First-principles data

| compound | symmetry | case | theory | remark | result | lab value |
|---|---|---|---|---|---|---|
| gallium(III) antimonide | - | - | PBEsol | doubtful: the gap is so narrow that the bands may be crossed or inverted | calculated VBM–CBM gap 0.07 eV | band gap 0.72 eV (cubic, 300 K) |
| RhPdAs | P4/nmm | - | PBEsol | without LO-TO splitting | ω_max(Γ) 295 1/cm | - |
| Zr3Ti3N | P1 | at 6 GPa | PBEsol | - | atomic volume 16.7 Å3/atom | - |
| SnBe3S3Se | Pmm2 | - | r2SCAN | - | density 3.577 g/cc; mean NN distance 2.229 Å; lattice parameter a 3.604 Å; cell length b 3.607 Å; unit cell dimension c 11.46 Å; average distance from the Sn site to its 4 nearest neighbors 2.775 Å | - |